Computed values

According to HISS, a $\mathrm{Pt_{Si}}$ center in diamond cubic elemental silicon (net spin moment: 1 μB for charge +1, 0 μB for charge 0) (remark: the spin is unsure; the carrier changes its orbital on the way; such barriers missed their lab check, and real ones can be far lower) has a classical capture barrier from the configuration-coordinate curves (hole capture at charge 0) of 0.15 eV and a Marcus capture barrier (hole capture at charge 0) of 0.10 eV.
At the DD-r²SCAN level, a $\mathrm{Pt_{Ga}}$ center in wurtzite gallium mononitride (net spin moment: 2 μB for charge +1, 3 μB for charge 0) (remark: from an extrapolated curve; such barriers missed their lab check, and real ones can be far lower) shows a classical capture barrier from the configuration-coordinate curves (hole capture at charge 0) of 0.21 eV.
According to HISS, Os on Si's site in beta-Si3N4 (space group P63/m) (net spin 1 μB at charge -1 and 0 μB at charge -2, in a metastable form at charge -1) (remark: one charge is never the lowest (negative U); the spin is unsure; from an extrapolated curve; such barriers missed their lab check, and real ones can be far lower) has a classical capture barrier from the configuration-coordinate curves (hole capture at charge -2) of 0.90 eV.
At the r2SCAN meta-GGA level, a $\mathrm{Hf_{i}}$ center in monoclinic hafnium(IV) oxide (space group P2$_{1}$/c) (net spin moment: 0 μB for charge 0, 1 μB for charge -1) (remark: one vibration describes it poorly; from an extrapolated curve; such barriers missed their lab check, and real ones can be far lower) shows a classical capture barrier from the configuration-coordinate curves (electron capture at charge 0) of 0.17 eV and a Marcus capture barrier (electron capture at charge 0) of 0.13 eV.
According to HISS, Be on Si's site in alpha-quartz SiO2 (space group P3221) (net spin 1 μB at charge -1 and 0 μB at charge -2) (remark: the carrier changes its orbital on the way; from an extrapolated curve; such barriers missed their lab check, and real ones can be far lower) has a classical capture barrier from the configuration-coordinate curves (hole capture at charge -2) of 0.99 eV.
According to r2SCAN meta-GGA, a $\mathrm{V_{Si}}$ center in 3C-carborundum (space group F-43m) (net spin moment: 1 μB for charge +1, 0 μB for charge 0) (remark: the same atoms are lower as another defect; may be a broken-symmetry spin state; the spin is unsure; one charge would lose its carrier to a band; depends on the cell's size; such barriers missed their lab check, and real ones can be far lower) has a classical capture barrier from the configuration-coordinate curves (hole capture at charge 0) of 0.10 eV.
According to DD-r²SCAN, a $\mathrm{N_{O}}$ center in beta-gallium sesquioxide (O site with Ga coordination number 3 and average bond distance 1.87 Å, supercell moment 0 μB for charge +1, 1 μB for charge 0) (remark: a lower electronic state was found; from an extrapolated curve; such barriers missed their lab check, and real ones can be far lower) has a classical capture barrier from the configuration-coordinate curves (electron capture at charge +1) of 0.07 eV and a Marcus capture barrier (electron capture at charge +1) of 0.00 eV.
At the r2SCAN meta-GGA level, a $\mathrm{Se_{O}}$ center in InGaZnO$_{4}$ (indium gallium zinc oxide) (space group P2/m) (cation-ordered structure, O site coordinated by 1 Ga + 3 In, average distance 2.15 Å, total magnetic moment 0 μB for q = +6 and 1 μB for q = +5, metastable configuration for q = +6) (remark: it has rearranged away from the named sites; the same atoms are lower as another defect; one charge is never the lowest (negative U); an unsure charge correction; one vibration describes it poorly; one charge would lose its carrier to a band; from an extrapolated curve; such barriers missed their lab check, and real ones can be far lower) shows a classical capture barrier from the configuration-coordinate curves (electron capture at charge +6) of 0.00 eV, a Marcus capture barrier (electron capture at charge +6) of 0.00 eV and a Marcus capture barrier (hole capture at charge +5) of 0.71 eV.